First-principles data

compound; space group; method; formation energy [eV atom⁻¹]
Y2HfO3; I4/mmm; MACE-MPA-0 (machine-learned potential); -2.65